RbK2AlF6 in P21/c, monoclinic / r²SCAN / Al–F nearest-neighbor distance: 1.82 Å / K–F nearest-neighbor distance: 2.62 Å / Rb–F nearest-neighbor distance: 2.67 Å
C15H9BrMnN3O3 in P-1 / r²SCAN+rVV10 / N–H nearest-neighbor distance: 1.03 Å / C–H nearest-neighbor distance: 1.08 Å / C–O nearest-neighbor distance: 1.15 Å / C–N nearest-neighbor distance: 1.33 Å / Mn–C nearest-neighbor distance: 1.78 Å / H–Br nearest-neighbor distance: 2.27 Å
Na2(O2)Cl in C2/m, monoclinic / r²SCAN / O–O nearest-neighbor distance: 1.33 Å / Na–O nearest-neighbor distance: 2.38 Å / Na–Cl nearest-neighbor distance: 2.81 Å
Y3Pt5 in Cmcm, orthorhombic / r²SCAN / Pt–Pt nearest-neighbor distance: 2.75 Å / Y–Pt nearest-neighbor distance: 2.76 Å
Ca3Ag7Al2 in R-3m, rhombohedral / r²SCAN / Ag–Al nearest-neighbor distance: 2.67 Å / Ag–Ag nearest-neighbor distance: 2.83 Å / Ca–Ag nearest-neighbor distance: 3.29 Å / Ca–Al nearest-neighbor distance: 3.29 Å
Y3VO6 in Cmc21, orthorhombic / r²SCAN+U / V–O nearest-neighbor distance: 1.89 Å / Y–O nearest-neighbor distance: 2.22 Å
Sr2Mg15Ag2 in R-3m, rhombohedral / r²SCAN / Ag–Ag nearest-neighbor distance: 2.96 Å / Mg–Mg nearest-neighbor distance: 2.97 Å / Sr–Ag nearest-neighbor distance: 3.60 Å
KNpVBr6 in P-31c, trigonal / r²SCAN+U+rVV10 / V–Br nearest-neighbor distance: 2.66 Å / Np–Br nearest-neighbor distance: 2.89 Å / K–Br nearest-neighbor distance: 3.21 Å
SrCa2Se3 in Immm, orthorhombic / r²SCAN+rVV10 / Ca–Se nearest-neighbor distance: 2.95 Å / Sr–Se nearest-neighbor distance: 3.02 Å
Na3TlPa2Se6 in C2/m, monoclinic / r²SCAN+rVV10 / Pa–Se nearest-neighbor distance: 2.71 Å / Na–Se nearest-neighbor distance: 2.91 Å / Tl–Se nearest-neighbor distance: 3.18 Å
BaAgAu2Sn in I-4m2, tetragonal / r²SCAN / Au–Au nearest-neighbor distance: 2.76 Å / Ag–Au nearest-neighbor distance: 2.82 Å / Au–Sn nearest-neighbor distance: 2.82 Å / Ba–Au nearest-neighbor distance: 3.51 Å
BaMn2N3 in Cmcm / r²SCAN / Mn–N nearest-neighbor distance: 1.79 Å / Ba–N nearest-neighbor distance: 3.08 Å
CsLiPuBr5 in C2/c, monoclinic / r²SCAN+rVV10 / Li–Br nearest-neighbor distance: 2.51 Å / Pu–Br nearest-neighbor distance: 2.86 Å / Cs–Br nearest-neighbor distance: 3.49 Å
Rh2NiGa in Fm-3m, cubic / r²SCAN / Rh–Ga nearest-neighbor distance: 2.56 Å / Rh–Ni nearest-neighbor distance: 2.56 Å
Fe2ScSnO6 in P1, triclinic / r²SCAN+U / Fe–O nearest-neighbor distance: 1.97 Å / Sn–O nearest-neighbor distance: 2.02 Å / Sc–O nearest-neighbor distance: 2.07 Å
Dy3FeGaS7 in P63, hexagonal / r²SCAN / Ga–S nearest-neighbor distance: 2.25 Å / Fe–S nearest-neighbor distance: 2.46 Å / Dy–S nearest-neighbor distance: 2.74 Å